crystal	symmetry	method	400–700 nm absorption cross section per volume of a sphere in water in the small-particle limit [μm²/μm³]	700–1350 nm absorption cross section per volume of a sphere in water in the small-particle limit [μm²/μm³]
orthorhombic Ti2NbP	Cmcm	r2SCAN	13	4.8
tetragonal Mg2Pd5Sb2	P4/mmm	r2SCAN	18	3.7
Fe4Al3Si	P4/mmm	r2SCAN	16	6.7
Ta4NbMn5	P4/mmm	r2SCAN	6.7	1.9
Y2C3	I-43d	r2SCAN	37	4.9
MgZn3Al3	P63/m	r2SCAN	3.7	1.1
tetragonal Ba3Ir2Zn7	I4/mmm	r2SCAN	17	12
tetragonal Y3CuGa12	P4/mmm	r2SCAN	8.9	2.7
tetragonal Y5Bi4Se	I4/m	r2SCAN+rVV10	12	4.2
Ta3Ir4Al	P4/mmm	r2SCAN	9.5	8.4
tetragonal Ta2VMn3	P4/mmm	r2SCAN	7.0	2.0
hexagonal Gd3OsAl3Ge2	P-62m	r2SCAN	8.9	3.2
tetragonal YMgPd5As2	P4/mmm	r2SCAN	20	4.0
tetragonal SrLa2B18	P4/mmm	r2SCAN	7.5	23
hexagonal Sr3PtAl3Ge2	P-62m	r2SCAN	16	4.0
orthorhombic Au11Bi3	Immm	r2SCAN	14	3.1
monoclinic Ca4RuZn	C2/c	r2SCAN	36	5.8
orthorhombic CuAgIn	Pnma	r2SCAN	13	3.3
orthorhombic W3Rh5	Cmmm	r2SCAN	8.0	2.5
tetragonal Y2Pd2In	P4/mbm	r2SCAN	20	6.7
cubic ScNi4Ag	F-43m	r2SCAN	19	3.7
tetragonal ScNb4Mn5	P4/mmm	r2SCAN	9.9	3.8
orthorhombic SrRh2Si	Pmmn	r2SCAN	19	4.6
BaMg3Rh2	P6/mmm	r2SCAN	20	8.0
Ni5SnS	P4/mmm	r2SCAN	22	5.2
rhombohedral Ni4Be3Si	R-3m	r2SCAN	28	5.6
Ba2GaN	Pnma	r2SCAN+rVV10	20	16
tetragonal La2NiPdN	P4/mmm	r2SCAN	20	7.2
cubic La3ZnN	Pm-3m	r2SCAN+rVV10	28	6.8
Pu3CSb	Pm-3m	r2SCAN	14	4.9
hexagonal GdRhIn	P-62m	r2SCAN	16	6.8
monoclinic Ca4PdAg	C2/c	r2SCAN	57	5.1